DFT results

At the ωB97X-D3(BJ) level, the reactant complex of the gas-phase oxidative addition Rh(acac)(CO) + N2H4 → Rh(acac)(NH2)2(CO) (singlet; acac: acetylacetonate) shows a relative entropy at 298 K and 1 bar (vs. separated reactants) of -167.0 J/(mol K) and a total Hirshfeld charge of the reactant 1 fragment of -0.22 e.

At the r²SCAN+rVV10 level, an Al_Hf–V_O pair at the 180° domain wall lying in the (010) plane of the polar o-phase (Pca2₁) of Hf0.5Zr0.5O2 (with the tetragonal pattern kept and the polar layers in register, cations ordered in planes that alternate along c, charge +1, defect at (0, 0, 0) and (-0.25, -0.25, 0.25) of the non-polar parent's cell, 3-fold O site, one defect per 53 Å² of wall, wall moving with oxygen staying in its cation tetrahedron) (remark: not checked against measurements; the wall slides freely from some places; only estimated from the clean wall's barrier; uncorrected for its images' field, which can attract the wall) shows a highest overall energy barrier for domain-wall motion past the defect in the easier direction of 1.290 eV and a maximum cumulative energy rise as the domain wall passes the defect, harder direction of 1.430 eV.

At the HSE06 on r²SCAN geometries level, a hydroxyl's O at interstitial H (charge +1) in amorphous InGaZnO4 quenched at 270 K/ps (remark: such values missed their lab check; a learned potential made the glass; some sites include a lasting rearrangement of the glass) shows a size of the quadrupole coupling C_Q of ¹⁷O (mean over the 6 sites where it's bonded to 1 In, 1 Ga and 1 Zn) of 5.16 MHz and a ¹⁷O C_Q magnitude (mean of the 5 sites with 1 In and 2 Zn neighbors) of 5.38 MHz.

At the r²SCAN-D4//ωB97X-D3(BJ) level, the unimolecular gas-phase decomposition of SbO(OH) to SbO + OH (remark: not checked against measurements) shows a bond dissociation energy at 0 K of 3.63 eV.

At the PBE0-D3(BJ)//ωB97X-D3(BJ) level, gaseous Sb(OEt)3 (name: triethoxoantimony) (remark: not checked against measurements) shows a vertical ionization potential of 9.06 eV, an adiabatic ionisation energy to the rearranged cation of 8.22 eV, an adiabatic electron affinity (EA_a) of 0.32 eV and an anion vertical electron detachment energy (VEDE) of 2.12 eV.

At the HSE06 ΔSCF on r²SCAN+rVV10 geometries level, a Ru atom (in C5H5Ru; bonded to 5 C, and to 2 N of the surface) of the adsorbed product of the step N-H* + RuCp2 → N-Ru(C5H5)* + CpH on β-Si3N4(0001) with 6.0 NH2 and 6.0 NH per nm² (coverage 0.67 per nm²) (remark: its lab check passed, but had no case like this; its calibration, in a metal, may not carry over; the product may have lower forms; less sure for a transition metal in a compound) shows a binding energy Eb of the ruthenium 3d5/2 level with respect to the vacuum level of the surface without adsorbates (calibrated to one measured line) of 284.46 eV.

At the HISS level, interstitial H in amorphous Ga-Zn oxide (Ga:Zn = 5:1) (Fermi level at the conduction band minimum, against ½H2) (remark: a learned potential made the glass; not checked against measurements) shows a standard deviation of the formation energy over sites, charge state +1 of 0.23 eV and an intersite standard deviation of the energy of formation at charge -1 (hydride centres only at charge -1) of 0.35 eV.

According to PBEsol ΔSCF on r²SCAN+rVV10 geometries, a C atom (in a molecule with no bond to the surface; bonded to 2 H and 2 C) of intact adsorbed (3-aminopropyl)triethoxysilane on amorphous SiO2 with 4.1 OH groups/nm² (coverage 0.69 per nm²) (remark: not checked against measurements; one small patch, and a learned potential made the glass; the surface is metastable, as it has a lower form) has a core-level C 1s binding-energy shift (relative to C bonded to 2 H and 2 C in gaseous APTES) of 0.40 eV.

At the ωB97M-V/SMD//B3LYP-D4 with 12 explicit outer waters level, ligand substitution in aqueous medium ([TaO(OH)3(H2O)2] + C7H5NO4 ⇄ [Ta(C7H3NO4)(OH)3(H2O)] + 2 H2O) (ligand, in any protonation state: dipicolinate) (remark: not checked against measurements, and ωB97M-V/SMD's mean absolute error on binding constants is 1.8 log units) shows a log_10 K (25 °C) of 13.2 and a standard Gibbs free energy of reaction at 25 °C of -75.3 kJ/mol.

At the rev-vdW-DF2 level, the Se adatom on the S side of free-standing monolayer Janus 2H-MoSSe (remark: not checked against measurements) shows a binding energy of the free neutral atom to the sheet (positive if bound) of 1.65 eV.

At the HSE06 ΔSCF on r²SCAN+rVV10 geometries level, a C atom (bonded to 3 H and N; one of 4 alike) of intact adsorbed Hf(NEtMe)4 on Al2O3(0001) (α phase, clean surface) (coverage 0.73 per nm²) (remark: its lab check passed, but had no case like this) shows a binding energy Eb of the carbon 1s level with respect to the vacuum level of the surface without adsorbates (calibrated to one measured line) of 290.38 eV.

At the PBEsol ΔSCF on HSE06 geometries level, a Hf atom (bonded to 5 O at 2.00 to 2.29 Å and 1 F at 2.12 Å; bonded to the added F; 0.4 Å into the amorphous HfO2 from the interface) at an O vacancy with added F (charge +1; 0.3 Å into the amorphous InGaZn4O7 from the interface) in a stack of amorphous HfO2 on amorphous InGaZn4O7 (remark: atoms' shifts narrowly missed their lab check; one small model of the interface; the frozen core made Hf's shifts 21% too large in test molecules) shows a Hf 4f binding energy shift relative to the average inside the defect-free amorphous HfO2 of 0.44 eV, a Hf 4f initial-state shift with respect to the average binding energy in the interior of the amorphous HfO2 without the defect of 0.41 eV and a Hf 4f final-state shift, referenced to the mean peak position in the interior of the pristine amorphous HfO2 of 0.03 eV.